Calculated properties

Calculations on TaRuCoGa (F-43m, #216) with HSE06 yield a net magnetic moment of 0.25 μB/atom.
With HSE06, we obtain for the (100) facet of Co2PdNi3 (C2/m, #12) (8.2 Å slab) a net magnetic moment of 1.20 μB/atom.
With HSE06, we obtain for the (110) surface of Mn2Fe3Pt2Ni3 (P4mm) (5.5 Å film) (remark: not the ground state) a net magnetic moment of 2.20 μB/atom.
Calculations on the (001) surface of HfVO4 (P21/c) (9.7 Å film) with r2SCAN yield a net magnetic moment of 0.17 μB/atom.